{"compound": "HgPb2Se5Sn2", "space_group": "Cm, no. 8", "system": "cell parameters taken from Pb2Sn2HgS5", "method": "rev-vdW-DF2", "theoretical Eg^dir [eV]": 0.251}
{"compound": "Ag3FO4S", "space_group": "P-43m, no. 215", "method": "HISS", "theoretical Eg^dir [eV]": 4.761, "hole eff. mass (directional harmonic avg.) [m_e]": 1.211, "isotropic shear modulus μ (Hill approximation) [GPa]": 8.91, "E_VRH [GPa]": 25.54, "c11 [GPa]": 72.53, "c12 [GPa]": 60.12}
{"compound": "H2NNa", "space_group": "P-421m, no. 113", "method": "MVS", "theoretical Eg^dir [eV]": 3.618}
{"compound": "B6P", "space_group": "R-3m", "method": "DFT-r2SCAN", "theoretical Eg^dir [eV]": 2.751}
{"compound": "AlP", "space_group": "P42/mnm", "method": "GLLB-SC", "theoretical Eg^dir [eV]": 3.219, "expt.": "AlP (F-43m): smallest direct gap = 3.62 eV"}
{"compound": "ZnSiO3", "space_group": "R32", "method": "DFT-HSE06", "theoretical Eg^dir [eV]": 5.729}
{"compound": "wurtzite CdSe", "space_group": "P63mc", "system": "at 2 GPa", "method": "HSE06@PBE", "theoretical Eg^dir [eV]": 1.480, "expt.": "CdSe (wurtzite, P63mc) at ambient pressure: band gap = 1.73 eV"}
{"compound": "CaMgSe2", "space_group": "P4/mmm", "method": "DFT-HSE06", "theoretical Eg^dir [eV]": 2.275, "hole eff. mass (directional harmonic avg.) [m_e]": 0.355}
{"compound": "LiNaO4Te", "space_group": "I-4, no. 82", "method": "DFT-HSE06", "theoretical Eg^dir [eV]": 5.037}
{"compound": "Cd2SnTe4Tl2", "space_group": "C2/m, no. 12", "system": "cell parameters taken from Tl2SnZn2Te4", "method": "HISS+SOC", "theoretical Eg^dir [eV]": 1.386}
{"compound": "Ge2HfO8Pb", "space_group": "Cmmm, no. 65", "system": "cell parameters taken from HfSnGe2O8", "method": "DFT (LDA)", "theoretical Eg^dir [eV]": 1.476}
{"compound": "CdHg2S3TeZn", "space_group": "Amm2, no. 38", "system": "sheared by +4.5% between the [010] and [001] axes", "method": "GAM", "theoretical Eg^dir [eV]": 0.148}